First-principles data

ordered Hf0.5Zr0.5O2 (space group Cmmm), Si interstitial defect by DD-RSH-CAM -> nearest-neighbour distance d_NN of Si (neighbour: O), charge +4 1.63 Å, nearest-neighbour distance d_NN of Si (neighbour: O), charge +2 1.66 Å, nearest-neighbour distance d_NN of Si (neighbour: O), charge -2 1.78 Å, nearest-neighbour distance d_NN of Si (neighbour: Hf), charge -4 2.54 Å
zirconia (space group P4_2/nmc), Zr-site Si by DD-RSH-CAM (remark: this charge state isn't settled) -> nearest-neighbour distance d_NN of Si (neighbour: O), charge -2 1.72 Å, displacement of Si from the lattice site in charge state -2 0.65 Å
hafnium oxide (space group P4_2/nmc), O-site Si by DD-RSH-CAM (remark: this charge state isn't settled) -> nearest-neighbour distance d_NN of Si (neighbour: O), charge +6 1.70 Å, displacement of Si from the lattice site in charge state +6 2.51 Å, nearest-neighbour distance d_NN of Si (neighbour: Hf), charge -2 2.44 Å, displacement of Si from the lattice site in charge state -2 0.61 Å
wurtzite beryllium oxide (space group P6_3mc), Be-site Si by r2SCAN -> nearest-neighbour distance d_NN of Si (neighbour: O), charge +2 1.63 Å, displacement of Si from the lattice site in charge state +2 0.02 Å, nearest-neighbour distance d_NN of Si (neighbour: O), charge 0 1.72 Å, displacement of Si from the lattice site in charge state 0 0.38 Å, nearest-neighbour distance d_NN of Si (neighbour: O), charge -2 1.84 Å, displacement of Si from the lattice site in charge state -2 0.52 Å
trigonal yttrium oxyfluoride, O-site Si by DD-RSH-CAM (remark: this charge state isn't settled) -> nearest-neighbour distance d_NN of Si (neighbour: O), charge +6 1.60 Å, displacement of Si from the lattice site in charge state +6 2.41 Å, nearest-neighbour distance d_NN of Si (neighbour: O), charge +5 1.61 Å, displacement of Si from the lattice site in charge state +5 2.36 Å, nearest-neighbour distance d_NN of Si (neighbour: O), charge +2 1.75 Å, displacement of Si from the lattice site in charge state +2 1.73 Å
anatase titanium dioxide, O-site Si by HSE06 (remark: this charge state isn't settled) -> nearest-neighbour distance d_NN of Si (neighbour: O), charge +6 1.68 Å, displacement of Si from the lattice site in charge state +6 1.85 Å
yttrium aluminum garnet (YAG), O-site Si by DD-RSH-CAM -> nearest-neighbour distance d_NN of Si (neighbour: O), charge 0 1.84 Å, displacement of Si from the lattice site in charge state 0 0.73 Å, nearest-neighbour distance d_NN of Si (neighbour: Al), charge -2 2.20 Å, displacement of Si from the lattice site in charge state -2 0.66 Å
trigonal lithium niobate, O-site Si by DD-RSH-CAM -> nearest-neighbour distance d_NN of Si (neighbour: O), charge +6 1.77 Å, displacement of Si from the lattice site in charge state +6 3.21 Å, nearest-neighbour distance d_NN of Si (neighbour: O), charge +4 1.76 Å, displacement of Si from the lattice site in charge state +4 2.10 Å, nearest-neighbour distance d_NN of Si (neighbour: O), charge +3 1.76 Å, displacement of Si from the lattice site in charge state +3 2.09 Å
α-gallium oxide (space group R-3c), Si interstitial defect by HSE06 (remark: this charge state isn't settled) -> nearest-neighbour distance d_NN of Si (neighbour: O), charge +4 1.79 Å, nearest-neighbour distance d_NN of Si (neighbour: O), charge +2 1.65 Å